{"formula": "Mn₂LuSi₂", "sg": "I4/mmm", "xc": "r2SCAN meta-GGA", "interband ε2 (0.5 eV)": 32, "interband ε2 (0.75 eV)": 32, "interband ε2 (1 eV)": 28, "interband ε2 (1.25 eV)": 23, "interband ε2 (1.5 eV)": 24, "interband ε2 (2 eV)": 18}